Calculated properties

According to M06-SX, NaZnSeH (R-3m) (+1.5% biaxial strain in the (11-20) plane, other dimensions held) has a computed smallest valence-to-conduction band gap at the same k-point of 3.573 eV.
At the HSE06 level, Cs2TaSCl5 (I4mm, #107) shows a computed smallest valence-to-conduction band gap at the same k-point of 3.506 eV.
According to HSE06, Cs2CaMgSb2 (P-4m2, #115) has a computed smallest valence-to-conduction band gap at the same k-point of 1.842 eV.
At the HSE06 level, ordered Ga0.2Al0.8P0.2As0.8 (Imm2, #44) (at 6 GPa) shows a computed smallest valence-to-conduction band gap at the same k-point of 2.073 eV.
According to LMBJ, AlBNP (Pmc21) has a computed smallest valence-to-conduction band gap at the same k-point of 1.947 eV.
At the HSE06 level, RbLiPtF6 (P312, #149) shows a computed smallest valence-to-conduction band gap at the same k-point of 5.173 eV.
According to GW (G0W0 from r2SCAN), NaBiHf2O6 (Imm2, #44) (+2% uniaxial strain along [001]) has a computed smallest valence-to-conduction band gap at the same k-point of 4.907 eV.
According to MS1, ZrPbO4 (I4_1md, #109) has a computed smallest valence-to-conduction band gap at the same k-point of 1.039 eV.